Simulation summary

compound	system	functional	remark	energy relative to the polar Pca21 phase [meV per formula unit]
antipolar Pbca phase of Hf0.5Zr0.5O2 with 3.12% cation-site La and 1.56% anion-site H substitution	fully relaxed Zr16Hf15LaO63H supercell, one special quasi-random structure	r2SCAN+rVV10	not checked against measurements	-12.7
La-doped t-ZrO2 (P42/nmc) with 6.25% cation substitution, 1.56% charge-compensating and 3.12% uncompensated O vacancies per O site	fully relaxed Zr30La2O61 supercell, one special quasi-random structure	DFT-LDA	the same calculation in r2SCAN+rVV10 missed its lab check	-28.5
tetragonal (P42/nmc) ZrO2 with N on 3.12% and H on 3.12% of the anion sites	Zr32O60N2H2 cell at its equilibrium lattice parameters	GGA-PBEsol	the same calculation in r2SCAN+rVV10 missed its lab check	18.3
P21/c monoclinic ZrO2 with cation-site Sc (3.12%) and anion-site Cl (1.56%)	fully relaxed Zr31ScO63Cl supercell, one special quasi-random structure	GGA-PBEsol	not checked against measurements	-50.8
Zn-W co-doped m-ZrO2 (P21/c), 6.25 cat% Zn and 6.25 cat% W	fully relaxed Zr28Zn2W2O64 supercell, one special quasi-random structure	GGA-PBEsol	not checked against measurements	-46.2
Ba-Nb co-doped m-ZrO2 (P21/c), 6.25 cat% Ba and 12.5 cat% Nb	fully relaxed Zr26Nb4Ba2O64 supercell, one special quasi-random structure	r²SCAN	not checked against measurements	-56.0
tetragonal (P42/nmc) Hf0.5Zr0.5O2 with Ho on 18.8% of the cation sites and compensating vacancies on 4.69% of the O sites	stress-free, one quasi-random Hf13Zr13Ho6O61 cell	DFT-LDA	the same calculation in r2SCAN+rVV10 missed its lab check; the polar phase is strongly distorted; a more distorted form of the stress-free polar phase is lower; the tetragonal cell is distorted, and is tetragonal only on average; nearer to cubic than to tetragonal	-80.4
ZrO2, tetragonal, S.G. P42/nmc, cation sites 6.25% Ge and 6.25% Ti	fully relaxed Zr28Ge2Ti2O64 supercell, one special quasi-random structure	GGA-PBEsol	the same calculation in r2SCAN+rVV10 missed its lab check; the polar phase is strongly distorted	-13.3
La-P co-doped m-Hf0.5Zr0.5O2 (P21/c), 6.25 cat% La and 6.25 cat% P	fully relaxed Hf14Zr14La2P2O64 supercell, one special quasi-random structure	GGA-PBEsol	not checked against measurements; the polar phase is strongly distorted; a more distorted form of the stress-free polar phase is lower	-65.1
Al/V co-doped orthorhombic Pbcn HfO2 with 3.12% Al and 3.12% V on the cation sites	fully relaxed Hf30AlVO64 supercell, one special quasi-random structure	GGA-PBEsol	not checked against measurements	30.2
antipolar o-HfO2 (Pbca) with 6.25% of cation sites occupied by Sc and 3.12% by W	fully relaxed Hf29Sc2WO64 supercell, one special quasi-random structure	GGA-PBEsol	not checked against measurements	-14.6
monoclinic (P21/c) ZrO2 with Tb on 18.8% of the cation sites and compensating vacancies on 4.69% of the O sites	stress-free, one quasi-random Zr26Tb6O61 cell	HSE06 on r2SCAN+rVV10 geometries	not checked against measurements; the polar phase is strongly distorted; a more distorted form of the stress-free polar phase is lower	-34.8
P42/nmc HfO2 containing 3.12 cation% La, 3.12 cation% Y and compensating vacancies on 1.56% of O sites	fully relaxed Hf30LaYO63 supercell, one special quasi-random structure	r²SCAN	the same calculation in r2SCAN+rVV10 missed its lab check; the tetragonal cell is distorted, and is tetragonal only on average	22.7